DFT results

As2Se3V3 in #1 / HSE06+D3 / calculated band gap: 0.76 eV
Ba2F8Sn in #12 / DFT-HSE06 / calculated band gap: 6.73 eV